Computed values

| compound | space group | case | functional | result |
|---|---|---|---|---|
| ScTeCl | - | nanosheet, -2% uniaxial strain along the shortest lattice vector | DFT (LDA) | EA 5.09 eV |
| SrCaHf2O6 | P4/mmm | at 3 GPa | LAK | atomic volume 13.7 Å³/atom |